Compound; Theory; Remark; Result
lithium oxide (111) grown on bismuth oxyselenide (101), fit 3; r2SCAN+rVV10; -; "work of separation 0.530 J m-2; shortest nearest-neighbor distance across the interface 1.93 Å; interface dipole potential step ΔV -0.770 eV"
HfRu (100) grown on cubic carbon (100), fit 2; r2SCAN+rVV10; this method failed a lab check: work of separation; work of separation 4.84 J m-2